DFT results

Within HSE06, AlInCoSe₄ in I4̄ is found to have a volume of 26.1 Å³/atom.